HSE06 run on Rb2PtS2 [Immm] finished: calculated band gap = 2.4 eV
HSE06 run on InBPSb [P2₁/m, monoclinic] finished: calculated band gap = 0.0 eV
DD-r²SCANH run on BaMg3SnN4 [Cm] finished: calculated band gap = 2.8 eV
PBEsol run on Zn₅S₂Se₂Te [I4̄m2, tetragonal] finished: calculated band gap = 1.1 eV
HSE06 run on Al₂BAs₃ [P3m1, trigonal] finished: calculated band gap = 1.2 eV
HSEsol run on Zr₂InC [R3m, rhombohedral] finished: calculated band gap = 0.0 eV
GW (G0W0 from HSE06) run on TlHfS2Cl [P21/m], +3% uniaxial strain along [010] finished: calculated band gap = 2.7 eV
r2SCAN run on TaMoW₆ [Cmmm, orthorhombic] finished: calculated band gap = 0.0 eV
HSEsol run on corundum-type gallium sesquioxide finished: calculated band gap = 4.5 eV [experimental value: band gap = 5.1 eV (α, corundum)]
HSE06 run on HfZrMoRh [P4mm], at 6 GPa finished: calculated band gap = 0.0 eV
r2SCAN run on Ca4RuN4 [P-1] (remark: doubtful: the gap is so narrow that the bands may be crossed or inverted) finished: calculated band gap = 0.1 eV
HSE06 run on Zr₂MoAu [Fm3̄m, cubic], at the lattice parameters of Ti₂MoAu finished: calculated band gap = 0.0 eV
GW (G0W0 from r²SCAN) run on CaCd₂ZnSe₄ [R3m, rhombohedral], at a pressure of 4 GPa finished: calculated band gap = 2.1 eV
HSE06 run on AlTaGe [P4/nmm, tetragonal], at the lattice parameters of MgTaGe finished: calculated band gap = 0.0 eV
PBEsol run on MnFe₂ZnN [P4/mmm, tetragonal], biaxial ε∥ = -1%, (110) plane finished: calculated band gap = 0.0 eV
AM05 run on LuH₂S₂Cl [P2₁/m, monoclinic] finished: calculated band gap = 2.1 eV